Calculated properties

Q: What does DFT-LDA give for an atomically thin sheet of gamma-indium monoselenide [R3m] (3 layers)?
A: The VBM depth below vacuum is 5.70 eV.

Q: What does r²SCAN+D3(BJ)-ATM give for a neutral Bi vacancy in BiTaS4 [Cm] (36-atom cell, from the pure elements)?
A: The energy of formation is 1.69 eV.